Computed values

crystal  symmetry  system  functional  remark  result
tetragonal Au2 Rh1 Sc1  No. 119  (100)-oriented surface, d_slab = 8.1 Å  DFT-r2SCAN  -  workfunction 4.15 eV
trigonal C1 N2 Nb1 Ta2  No. 156  point defect Zr(Nb), 1 in every 4 substituted  MS0  -  DOS near EF (about ±0.4 eV) 0.426 states/eV per atom
orthorhombic Mg1 Sn1 Zn1  No. 36  point defect Ga(Zn), 1 in every 8 substituted  PET-OMat-S (machine-learned potential)  -  substitution energy 0.08 eV
ZnAl4As4Se  R3m  -  MACE-MPA-0+D3(BJ) (machine-learned potential)  -  lowest zone-center optical phonon frequency (negative if imaginary) 45.35 cm⁻¹
trigonal ordered Hf₀.₈Zr₀.₂S₂  No. 164  point defect Ta(Hf) (site 2 of 2), 1 in every 12 substituted  PET-OMat-S+D3(BJ) (machine-learned potential)  -  substitution energy 1.93 eV
orthorhombic Ga1 La2 Ni1 Si2  No. 44  (100)-oriented surface, d_slab = 6.2 Å  DFT-PBEsol  -  workfunction 3.67 eV
orthorhombic Al4 Cu2 Ir1 Ni1  No. 35  point defect Ir(Cu)×, 32 atoms per supercell  DFT-r2SCAN  -  average nearest-neighbor outward relaxation at the defect site 0.030 angstrom; maximum host-atom displacement 0.139 angstrom
hexagonal Ca2 Ir1 Mg3  No. 194  (101̄0)-oriented surface, d_slab = 15.3 Å  DFT-r2SCAN  -  DOS near EF (about ±0.2 eV) 0.609 states/eV per atom
tetragonal Au3 Ti2  No. 129  -  PBEsol+DMFT  -  maximum dynamically screened moment of a d shell in the paramagnetic state 0.402 μB; largest equal-time local magnetic moment of any d shell 1.683 μB; mass enhancement factor 1.351
SnGe13  R3m  neutral Ge vacancy (site 12 of 13), 42-atom cell  DFT (LDA)  -  calculated HOMO-LUMO gap 0.000 eV
Ag2CdSiS2Se2  C2  Mg substituting for Ag, 1 in 8  DFT-r2SCAN  -  substitution energy -1.03 eV
Sr2Pt8SbP11  P1  -  DFT-PBEsol  -  ΔH_mix relative to SrPt₄Sb₆ (C2/c) and SrPt₄P₆ (C2/c) 38.69 meV per atom
orthorhombic ordered Si₀.₅Sn₀.₅  No. 53  (100)-oriented surface, H-terminated 8.3 Å slab  DFT (LDA)  -  calculated lowest direct bandgap 0.856 eV
tetragonal Al1 La1 Pt2 Si1  No. 129  point defect Al(Pt)× (5-fold site), 40-atom supercell, referenced to the pure elements  PET-OMat-S (machine-learned potential)  -  energy of formation 1.86 eV
orthorhombic Ag1 B1 O4 Zn2  No. 23  -  DFT-r2SCAN  -  calculated electronic band gap 0.91 eV
PdAu7Ag4  P-1  neutral Pd-on-Ag antisite (next to 3 Ag, 8 Au and 1 Pd), 24-atom cell, from the pure elements  r2SCAN+D3(BJ)-ATM  doubtful: it includes the strain energy of another functional's geometry  energy of formation -0.10 eV